Calculated properties

C3H4AgN3 (Pna21), holes
functional: HSE06 + spin-orbit coupling
highest power factor over relaxation time (300 K): 9.2 ×10¹⁰ W/(m K² s)
highest power factor over relaxation time (600 K): 8.7 ×10¹⁰ W/(m K² s)
highest power factor over relaxation time (900 K): 8.4 ×10¹⁰ W/(m K² s)

Ca5In2P6 (Pbam), at 600 K
functional: DFT-r2SCAN
lattice thermal conductivity (a): 1.2 W/(m K)
lattice thermal conductivity (b): 1.2 W/(m K)
lattice thermal conductivity (c): 2.1 W/(m K)

α-Ta5Si3 (I4/mcm)
functional: PBEsol + spin-orbit coupling
resistivity at 300 K (a): 120 μΩ cm
resistivity at 300 K (c): 70 μΩ cm
experiment: resistivity 108 μΩ cm

Ba₂ZnSbN (P2₁/m, No. 11), conduction electrons
functional: HSE06 + spin-orbit coupling
Seebeck coefficient at 300 K (doping 1e+18 per cm³): -579 μV/K
Seebeck coefficient at 300 K (doping 1e+19 per cm³): -381 μV/K
Seebeck coefficient at 300 K (doping 1e+20 per cm³): -187 μV/K
Seebeck coefficient at 300 K (doping 1e+21 per cm³): -47 μV/K

LAMOX (La₂Mo₂O₉) (P1, No. 1)
functional: DFT-r2SCAN
remark: signs depend on the cell's orientation
piezoelectric strain coefficient (d21): 4.8 pC/N
piezoelectric strain coefficient (d22): -5.1 pC/N
piezoelectric strain coefficient (d23): -0.5 pC/N
piezoelectric strain coefficient (d24): 14.1 pC/N
piezoelectric strain coefficient (d25): -5.4 pC/N
piezoelectric strain coefficient (d26): -10.8 pC/N

Sr₂CaP₂ (Cmc2₁, No. 36)
functional: r2SCAN and r2SCAN+rVV10
remark: signs depend on the cell's orientation
Pockels coefficient (r23): 2.20 pm/V
Pockels coefficient (r13): 1.38 pm/V
Pockels coefficient (r42): 1.19 pm/V
Pockels coefficient (r33): -1.18 pm/V
Pockels coefficient (r51): 0.64 pm/V

ordered Ga₀.₂₅Al₀.₇₅N (Pm, No. 6), conduction electrons
functional: r2SCAN + spin-orbit coupling
Seebeck coefficient at 900 K (doping 1e+18 per cm³): -478 μV/K
Seebeck coefficient at 900 K (doping 1e+19 per cm³): -283 μV/K
Seebeck coefficient at 900 K (doping 1e+20 per cm³): -115 μV/K

ordered In₀.₁₂₅Ga₀.₈₇₅Sb (F4̄3m, No. 216)
functional: HSE06 + spin-orbit coupling
undoped conductivity over relaxation time (300 K): 0.00024 ×10¹⁸ per Ω m s
undoped conductivity over relaxation time (600 K): 0.037 ×10¹⁸ per Ω m s
undoped conductivity over relaxation time (900 K): 0.24 ×10¹⁸ per Ω m s